Calculated properties

crystal; case; theory; remark; result
Ti(CH₃)Cl₃ + Si₂H₆ → Ti(SiH₃)Cl₃ + SiH₃CH₃ (silylation, gas phase); -; transition-state theory with Eckart tunneling on PW6B95-D3(BJ)//ωB97X-D3(BJ); "not checked against measurements; a lower saddle may exist"; "log10(k∞/cm³ molecule⁻¹ s⁻¹) at 100 °C -33.6; log10(k∞/cm³ molecule⁻¹ s⁻¹) at 200 °C -29.8; log10(k∞/cm³ molecule⁻¹ s⁻¹) at 300 °C -27.2; log10(k∞/cm³ molecule⁻¹ s⁻¹) at 400 °C -25.4"
SiH₂Cl₂ + SiHCl₃ → SiHCl₂SiCl₃ + H₂ (silylation, gas phase); -; transition-state theory with Eckart tunneling on PBE0-D3(BJ)//ωB97X-D3(BJ); not checked against measurements; "log10(k∞/cm³ molecule⁻¹ s⁻¹) at 100 °C -48.5; log10(k∞/cm³ molecule⁻¹ s⁻¹) at 200 °C -41.3; log10(k∞/cm³ molecule⁻¹ s⁻¹) at 300 °C -36.6; log10(k∞/cm³ molecule⁻¹ s⁻¹) at 400 °C -33.2"
the gas-phase abstraction SiH(CH3)3 + H → SiH(CH2)(CH3)2 + H2; -; transition-state theory with Eckart tunneling on PBE0-D3(BJ)//ωB97X-D3(BJ); -; "log10(k∞/cm³ molecule⁻¹ s⁻¹) at 100 °C -13.8; log10(k∞/cm³ molecule⁻¹ s⁻¹) at 200 °C -13.2; log10(k∞/cm³ molecule⁻¹ s⁻¹) at 300 °C -12.7; log10(k∞/cm³ molecule⁻¹ s⁻¹) at 400 °C -12.3"
vapor-phase ligand metathesis of MoO₂Cl₂ with Zn(C₂H₅)₂ giving MoO₂(C₂H₅)Cl and Zn(C₂H₅)Cl; -; transition-state theory with Eckart tunneling on r²SCAN-D4//ωB97X-D3(BJ); not checked against measurements; "log10(k∞/cm³ molecule⁻¹ s⁻¹) at 100 °C -15.8; log10(k∞/cm³ molecule⁻¹ s⁻¹) at 200 °C -15.8; log10(k∞/cm³ molecule⁻¹ s⁻¹) at 300 °C -15.8; log10(k∞/cm³ molecule⁻¹ s⁻¹) at 400 °C -15.8"
gas-phase reaction HfI4 + Si(CH3)(OSiH3)3 → Hf(CH3)I3 + SiI(OSiH3)3; "second reactant: a molecular model of a methyl; surface modeled: a low-k organosilicate"; transition-state theory with Eckart tunneling on PBE0-D3(BJ)//ωB97X-D3(BJ); "not checked against measurements; another of the model's groups binds in the highest saddle, which may lie too low"; "log10(k∞/cm³ molecule⁻¹ s⁻¹) at 100 °C -35.6; log10(k∞/cm³ molecule⁻¹ s⁻¹) at 200 °C -31.6; log10(k∞/cm³ molecule⁻¹ s⁻¹) at 300 °C -28.9; log10(k∞/cm³ molecule⁻¹ s⁻¹) at 400 °C -27.0"
formation of Mo(OH)Cl₄I from MoOCl₄ and HI via gas-phase addition; -; transition-state theory with Eckart tunneling on PW6B95-D3(BJ)//ωB97X-D3(BJ); "not checked against measurements; may be far slower at low pressure"; "log10(k∞/cm³ molecule⁻¹ s⁻¹) at 100 °C -27.2; log10(k∞/cm³ molecule⁻¹ s⁻¹) at 200 °C -24.4; log10(k∞/cm³ molecule⁻¹ s⁻¹) at 300 °C -22.5; log10(k∞/cm³ molecule⁻¹ s⁻¹) at 400 °C -21.1"
gas-phase ligand exchange Ru(C2H5)Cp(CO)2 + AlH3 → RuH(C2H5)(CO)2 + AlH2Cp; -; transition-state theory with Eckart tunneling on ωB97M-V//ωB97X-D3(BJ); not checked against measurements; "log10(k∞/cm³ molecule⁻¹ s⁻¹) at 100 °C -21.6; log10(k∞/cm³ molecule⁻¹ s⁻¹) at 200 °C -19.6; log10(k∞/cm³ molecule⁻¹ s⁻¹) at 300 °C -18.6; log10(k∞/cm³ molecule⁻¹ s⁻¹) at 400 °C -17.8"
SiH₂I₂ + N₂H₄ → SiHI₂NHNH₂ + H₂ (gas-phase protonolysis); -; transition-state theory with Eckart tunneling on PW6B95-D3(BJ)//ωB97X-D3(BJ); the same calculation in ωB97M-V missed its lab check on rates; "log10(k∞/cm³ molecule⁻¹ s⁻¹) at 100 °C -31.4; log10(k∞/cm³ molecule⁻¹ s⁻¹) at 200 °C -28.0; log10(k∞/cm³ molecule⁻¹ s⁻¹) at 300 °C -25.7; log10(k∞/cm³ molecule⁻¹ s⁻¹) at 400 °C -23.9"
the gas-phase reaction Al(CH3CH(CH3)O)(CH3)2 + HOSiH2OSiH2OH → Al(OSiH2OSiH2OH)(CH3)2 + CH3CH(CH3)OH; "path: proton relay through the neighboring OH; second reactant: a molecular model of a pair of neighbouring silanols; surface modeled: silica"; transition-state theory with Eckart tunneling on PW6B95-D3(BJ)//ωB97X-D3(BJ); "not checked against measurements; in ωB97M-V at 300 °C it's limited by collisions, so only an upper bound; the direct proton transfer may be lower; overstated, as the saddle lies below the reactants"; "log10(k∞/cm³ molecule⁻¹ s⁻¹) at 100 °C -9.5; log10(k∞/cm³ molecule⁻¹ s⁻¹) at 200 °C -9.5; log10(k∞/cm³ molecule⁻¹ s⁻¹) at 300 °C -9.8; log10(k∞/cm³ molecule⁻¹ s⁻¹) at 400 °C -10.8"
gas-phase oxidative addition CuCp + NH3 → CuH(NH2)Cp; -; transition-state theory with Eckart tunneling on ωB97M-V//ωB97X-D3(BJ); "this method missed its lab check on rates; needs a change of spin, so may be far slower; may be far slower at low pressure; the pair may be trapped as a complex; a path in another spin may be far faster"; "log10 of the triplet-channel high-pressure limiting rate coefficient in cm³ molecule⁻¹ s⁻¹ at 100 °C -44.8; log10 of the triplet-channel high-pressure limiting rate coefficient in cm³ molecule⁻¹ s⁻¹ at 200 °C -37.8; log10 of the triplet-channel high-pressure limiting rate coefficient in cm³ molecule⁻¹ s⁻¹ at 300 °C -33.2; log10 of the triplet-channel high-pressure limiting rate coefficient in cm³ molecule⁻¹ s⁻¹ at 400 °C -29.9"
gas-phase abstraction Ru(C6H6)(chd) + H → Ru(cyclo[CH2CHCHCHCHCH])(C6H6) + H2; chd: 1,3-cyclohexadiene; transition-state theory with Eckart tunneling on PBE0-D3(BJ)//ωB97X-D3(BJ); not checked against measurements; "log10(k∞/cm³ molecule⁻¹ s⁻¹) at 100 °C -11.6; log10(k∞/cm³ molecule⁻¹ s⁻¹) at 200 °C -11.5; log10(k∞/cm³ molecule⁻¹ s⁻¹) at 300 °C -11.4; log10(k∞/cm³ molecule⁻¹ s⁻¹) at 400 °C -11.3"
the gas-phase reaction MoO2Br2 + Si(NH2)(OSiH3)3 → MoO(NHSi(OSiH3)3)(OH)Br2; "second reactant: a molecular model of an amino group on oxide; surface modeled: silicon oxynitride"; transition-state theory with Eckart tunneling on ωB97M-V//ωB97X-D3(BJ); "not checked against measurements; another of the model's groups binds in the highest saddle, which may lie too low"; "log10(k∞/cm³ molecule⁻¹ s⁻¹) at 100 °C -29.6; log10(k∞/cm³ molecule⁻¹ s⁻¹) at 200 °C -27.2; log10(k∞/cm³ molecule⁻¹ s⁻¹) at 300 °C -25.6; log10(k∞/cm³ molecule⁻¹ s⁻¹) at 400 °C -24.4"